CsSn2Br5 (space group I4/mcm, no. 140) / r2SCAN meta-GGA / conduction-band effective mass 0.46 m0
PbIn2Se4 (space group Cccm, no. 66) / r2SCAN+rVV10 / conduction-band effective mass 0.54 m0
Sr2FeO3 (space group Immm, no. 71) / r2SCAN meta-GGA / conduction-band effective mass 0.71 m0
AgMnIO6 (space group P312, no. 149) / r2SCAN+U / conduction-band effective mass 0.62 m0
BaMn2N2 (space group I4/mmm, no. 139) / r2SCAN meta-GGA / conduction-band effective mass 0.49 m0
PbCN2 (space group P2_1/m, no. 11) / r2SCAN+rVV10 / conduction-band effective mass 0.42 m0
CuHgSCl (space group Pmc2_1, no. 26) / r2SCAN+D4 / conduction-band effective mass 0.34 m0
ZrCuSiAs-type LaZnAsO / r2SCAN meta-GGA / conduction-band effective mass 0.26 m0
Cd2SeBr2 (space group P-3m1, no. 164) / r2SCAN meta-GGA / conduction-band effective mass 0.36 m0
RbHg2AsBr2 (space group P-4m2), carriers: electrons / HSE06 with spin-orbit coupling where it matters / conduction-band effective mass 0.17 m0
LaCd2SbO6 (space group P2_1, no. 4) / r2SCAN meta-GGA / conduction-band effective mass 0.32 m0
Ba2SrAsN (space group Cmcm, no. 63) / r2SCAN meta-GGA / conduction-band effective mass 0.40 m0
In2TeSe2 (space group P3m1, no. 156) / r2SCAN meta-GGA / conduction-band effective mass 0.14 m0
Rb2Hg3Se4 (space group C222) / r2SCAN+rVV10 / conduction-band effective mass 0.15 m0
YCuSe2 (space group P3m1) / r2SCAN meta-GGA / conduction-band effective mass 0.80 m0
alpha-SnS (space group Pnma, no. 62) / r2SCAN meta-GGA / conduction-band effective mass 0.27 m0 [observed: electron mass 0.45 m_e (density-of-states, approximate)]
SrMgNiH4 (space group P2_13, no. 198) / r2SCAN+rVV10, without spin-orbit coupling / conduction-band effective mass 1.28 m0
MgIn2Se4 (space group R-3m) / r2SCAN meta-GGA / conduction-band effective mass 0.16 m0
GaAlN2 (space group Pmn21) / r2SCAN meta-GGA / conduction-band effective mass 0.26 m0
Tl2HgGeS4 (space group I-42m) / r2SCAN meta-GGA / conduction-band effective mass 0.54 m0
Tl2HfBr6 (space group Fm-3m) / r2SCAN+rVV10 / conduction-band effective mass 1.61 m0
alpha-Fe2O3 / r2SCAN+U / conduction-band effective mass 7.75 m0
TlSbS2 (space group P21/c) / r2SCAN+rVV10 / conduction-band effective mass 0.38 m0
ScOI (space group R-3m, no. 166) / r2SCAN meta-GGA / conduction-band effective mass 1.55 m0
Ga2AlN3 (space group Pmn2_1, no. 31) / r2SCAN meta-GGA / conduction-band effective mass 0.24 m0
NaCrTiS4 (space group Pm, no. 6) / r2SCAN+rVV10 / conduction-band effective mass 0.73 m0
Na2CO3 (space group C2/m) / r2SCAN meta-GGA / conduction-band effective mass 0.63 m0
Ag2WS4 (space group I-42m, no. 121) / r2SCAN+rVV10 / conduction-band effective mass 1.99 m0
TaNbSe2Cl2 (space group Pmn2_1, no. 31) / r2SCAN meta-GGA / conduction-band effective mass 0.79 m0
half-Heusler ScPtSb (space group F-43m) / r2SCAN+rVV10 / conduction-band effective mass 1.06 m0
AgNO3·H2O (space group C2, no. 5) / r2SCAN meta-GGA / conduction-band effective mass 1.18 m0
NaLiSnTeO6 (space group R3, no. 146) / r2SCAN meta-GGA / conduction-band effective mass 0.46 m0